Formula & Symmetry & System & Functional & Result \\
\hline
CuAl2-type Sn2Fe & - & (001) biaxial strain, ε = -1.6% & PET-OMat-S (machine-learned potential) & energy relative to the unstrained cell 5.582 meV/atom; mean in-plane stress, positive in tension -3.021 GPa \\
Rh3Zr2Y2 & R-3m, no. 166 & +1% equibiaxial strain in (0001), other strain components zero & PET-OMat-S (machine-learned potential) & energy relative to the unstrained cell 3.111 meV/atom; mean in-plane stress, positive in tension 2.274 GPa \\
RbKCdO2 & I4mm & -3% biaxial strain in the (001) plane & MACE-MPA-0+D3(BJ) (machine-learned potential) & energy relative to the unstrained cell 6.293 meV/atom; mean in-plane stress, positive in tension -1.488 GPa \\
WAg2Br6 & R-3, no. 148 & (0001) biaxial strain, ε = +1.5% & DFT-LDA & energy relative to the unstrained cell 2.196 meV/atom; mean in-plane stress, positive in tension 1.041 GPa \\
Mg6SeS2Te3 & P31m, no. 157 & +1% equibiaxial strain in (0001), other strain components zero & MACE-MPA-0+D3(BJ) (machine-learned potential) & energy relative to the unstrained cell 1.922 meV/atom; mean in-plane stress, positive in tension 1.070 GPa \\
HfO2 & P42/nmc, no. 137 & ε_[110] = +1.6%, uniaxial & DFT (PBEsol) & energy relative to the unstrained cell 3.813 meV/atom; uniaxial stress, positive in tension 7.357 GPa \\
cubic Laves phase Co2Nb & - & ε_[001] = -3%, uniaxial & DFT (PBEsol) & energy relative to the unstrained cell 10.32 meV/atom; uniaxial stress, positive in tension -8.984 GPa \\
Mn2CoFe3 & C2/m, no. 12 & +1.6% equibiaxial strain in (001), other strain components zero & MEAM (force field) & energy relative to the unstrained cell 7.124 meV/atom; mean in-plane stress, positive in tension 5.753 GPa \\